Calculated properties

LDA run on Al2 B3 N5 (I4̄m2, no. 119), Ga on the B site (site 2 of 2), 6.67% Ga finished: calculated widest gap near the Fermi level = 2.528 eV, calculated gap between filled and empty levels = 2.528 eV
HSE06 run on La2ZnO4 (C2/m) finished: calculated widest gap near the Fermi level = 4.637 eV, calculated gap between filled and empty levels = 4.637 eV
optB88-vdW run on Cd1 Mg1 O5 Zn3 (Cm, no. 8), neutral O vacancy defect (site 5 of 5), 30-atom cell finished: calculated widest gap near the Fermi level = 1.913 eV, calculated gap between filled and empty levels = 1.913 eV
LDA run on Ca6S5 (C2/m) finished: calculated widest gap near the Fermi level = 1.883 eV, calculated gap between filled and empty levels = 0.157 eV
r2SCAN run on Cs2Sr2AsSb (P4mm), neutral Cs-on-Sr antisite, 24-atom cell finished: calculated widest gap near the Fermi level = 1.161 eV, calculated gap between filled and empty levels = 0.000 eV
r2SCAN run on stannite-type Cu₂CdSiTe₄, Sb on the Te site, 1 in 16 finished: calculated widest gap near the Fermi level = 0.578 eV, calculated gap between filled and empty levels = 0.000 eV
r2SCAN run on Y2Sc2GaN5 (R-3m), neutral Sc interstitial, 30-atom cell finished: calculated widest gap near the Fermi level = 0.630 eV, calculated gap between filled and empty levels = 0.000 eV
TM run on Ga2AlAs3 (C2) finished: calculated widest gap near the Fermi level = 1.228 eV, calculated gap between filled and empty levels = 1.228 eV